DFT results

* Rh$_{2}$HfMg in Fm-3m: r2SCAN interband ε2 (0.5 eV) 84, interband ε2 (0.75 eV) 69, interband ε2 (1 eV) 56, interband ε2 (1.25 eV) 39, interband ε2 (1.5 eV) 23, interband ε2 (2 eV) 7.8
* ScNaCs$_{2}$H$_{6}$ in Fm-3m: r2SCAN mean Bader charge (Cs) 0.76 e, mean Bader charge (Na) 0.86 e, mean Bader charge (Sc) 1.90 e, mean Bader charge (H) -0.71 e